DFT results

With PBE+D3(BJ), we obtain for TaNb2Se6 [C2/m] a computed bandgap of 0.00 eV.

Calculations on ordered W0.5Mo0.5S3 [Amm2] with r2SCAN+rVV10 yield a computed bandgap of 0.00 eV.